DFT results

| crystal | symmetry | system | theory | remark | result |
|---|---|---|---|---|---|
| BaSiO3 | P212121 | V substituting for Si, 1 in 8 | r2SCAN | - | total magnetization of the cell 1 μ_B; largest atomic spin magnetic moment 0.770 μ_B |
| Y5Ag2In | I4/mcm | neutral Y vacancy (14-fold site), 32-atom cell, from the pure elements | PBEsol | - | formation energy 1.67 eV |
| In6P4AsSb | P3m1, trigonal | - | rev-vdW-DF2 | - | calculated gap between the highest occupied and lowest unoccupied levels 0.000 eV |
| HfTiNbSn | P4mm | (110) surface, 12.3 Å film | r2SCAN | - | E_vac − EF 4.42 eV |
| (110) Pd8Cu surface | I4/mmm, tetragonal | 11.5 Å slab | r2SCAN+SOC | - | E_vac − EF 5.07 eV |
| (001) NiTi surface | Pnma, orthorhombic | 10.1 Å slab | r2SCAN+rVV10 | - | surface formation energy 2.56 J m-2 |
| Ac2PH2Br | P-3m1, trigonal | neutral oxygen at an interstitial site (O_i), 24 atoms per supercell | r2SCAN | - | max. displacement of host atoms 1.152 Å |
| (100) Ta3TiC4 surface | I4/mmm, tetragonal | 6.6 Å slab | PBEsol | - | mean density of states in a window of roughly ±0.2 eV centred on EF 0.287 states/eV per atom |
| SrCaTi2O6 | I-42m | (100) surface, 8.1 Å film | rigid-ion Morse (force field) | - | surface formation energy 1.56 J m-2 |
| Co3PtNi2 | I41/amd | (001) surface, 10.5 Å film | PBEsol+DMFT | - | calculated band gap 0.00 eV |
| Mn3Rh | - | (111) thin film, ca. 8 Å thick, outermost manganese exchanged for iron | HSE06 | doubtful: the cells may be in different spin or electronic states, so their differences needn't come from the stated change | net spin moment 2.81 Bohr magnetons per atom |
| Co2AlSi2 | P-3m1 | As substituting for Al, 1 in 6 | HSE06 | - | mean density of states in a window of roughly ±0.4 eV centred on EF 0.181 states/eV per atom |
| CaHf5Al2N2 | P-1, triclinic | large pair separation | mBEEF | doubtful: it includes the strain energy of another functional's geometry | E_int of the pair (< 0 for attraction) 0.131 eV |
| Rb4CuSi2O7 | P-1, triclinic | neutral oxygen self-interstitial (O_i), 28 atoms per supercell | PBEsol+DMFT | - | largest lasting magnetic moment of any d shell in the paramagnetic regime 0.821 μ_B; largest instantaneous d-shell moment m_inst 0.925 μ_B |
| (100) NbSiSb surface | P4/nmm, tetragonal | 5.4 Å slab | r2SCAN+SOC | - | calculated band gap 0.00 eV |
| (001) gamma-TaNO surface | - | 12.8 Å slab | PBEsol | - | surface formation energy 1.26 J m-2 |